Computed values

r2SCAN-D4//ωB97X-D3(BJ) predicts that the gas-phase ligand exchange Pt(acac)2 + Al(CH3)2Cl → Pt(acac)Cl + Al(acac)(CH3)2 (acac: acetylacetonate) (remark: not checked against measurements) has a reaction enthalpy at 298 K of 36.5 kJ/mol. ωB97M-V//ωB97X-D3(BJ) predicts that the gas-phase abstraction pathway from Ta(CH$_{3}$O)$_{5}$ + F to Ta(CH$_{3}$O)$_{4}$(HCHO) + HF (remark: this method missed its lab check on transition metals' reaction enthalpies) has a reaction enthalpy at 298 K of -169.9 kJ/mol, a Gibbs energy of reaction at 100 °C and 1 bar of -178.3 kJ/mol, a Gibbs energy of reaction at 200 °C and 1 bar of -180.8 kJ/mol, a Gibbs energy of reaction at 300 °C and 1 bar of -183.4 kJ/mol and a Gibbs energy of reaction at 400 °C and 1 bar of -186.1 kJ/mol.